DFT results

Th2PaSbO5 in No. 129 was studied in r2SCAN+rVV10 (remark: the magnetic order is undecided), where its magnetization M equals 0.0 μB per atom.

Within r2SCAN+rVV10, Cs3GaSe3 in No. 14 is found to have a magnetization M of 0.0 μB per atom.

Within r2SCAN+rVV10, Ti(HPO3)2 in No. 147 is found to have a magnetization M of 0.0 μB per atom.

Within r²SCAN, LaPt3Ge2 in P6/mmm is found to have a magnetization M of 0.0 μB per atom.

Within r²SCAN, AlMoReO8 in P21/m is found to have a magnetization M of 0.0 μB per atom.

Within r²SCAN, LaNi2Th2N5 in Immm is found to have a magnetization M of 0.0 μB per atom.

Within r²SCAN, YBi3(AsO4)4 in No. 81 is found to have a magnetization M of 0.0 μB per atom.

Cs2SnI2Cl2 in Fmm2 was studied in r2SCAN+rVV10, where its magnetization M equals 0.0 μB per atom.

Within r²SCAN, UPt3 in No. 166 is found to have a magnetization M of 0.5 μB per atom.

Within GGA-PBE, Ba2Y2Rh7 in No. 164 is found to have a magnetization M of 0.0 μB per atom.

Ba7V4O17 in No. 166 was studied in r²SCAN, where its magnetization M equals 0.0 μB per atom.

ThSnF6 in P21 was studied in r²SCAN, where its magnetization M equals 0.0 μB per atom.